| formula | symmetry | case | functional | remark | result | measured |
|---|---|---|---|---|---|---|
| ferruccite (sodium borofluoride) | #63 | - | r²SCAN | - | calculated density 2.42 g/cm^3; cohesion energy 4.97 eV atom⁻¹ | density = 2.4 g/cm³ (ferruccite) |
| Eu2(CN2)F2 | #164 | - | r²SCAN | the magnetic order is undecided | largest atomic magnetic moment 6.74 μB; spontaneous magnetization 1.41 T; lowest energy among non-FM spin configurations, referenced to FM 0.0 meV per magnetic atom | - |
| Cs2PoCl6 | #225 | - | time-dependent r²SCAN | - | energy loss at the strongest EEL peak by time-dependent density functional theory 21.7 eV | - |
| NH2TeF5 | #4 | - | r²SCAN+D4 | - | crystal lattice energy 70.3 kJ/mol | - |
| Li2Ni6B | #225 | - | PBE | - | net spin moment 0.18 μ_B/atom | - |
| Sr2CrRuO6 | #225 | - | PBE | - | net spin moment 0.00 μ_B/atom | - |
| Rb3TaS4 | #62 | - | DD-r²SCANH with spin-orbit coupling | - | Eg^dir − Eg (DD-r2SCANH) 0.00 eV | - |
| L10 NiPd | #123 | double counting: fixed, kelvin: 600 | PBEsol+DMFT at 600 K with a fixed double counting, paramagnetic | - | paramagnetic DMFT band gap 0.0 eV; effective mass enhancement from dynamical mean-field theory 2.2; coefficient of the T-linear electronic heat capacity per formula unit in DMFT 30.7 mJ/(mol K²); largest screened local moment along one axis from paramagnetic DMFT 0.5 μB; largest single-axis instantaneous local moment from dynamical mean-field theory 1.07 μB | - |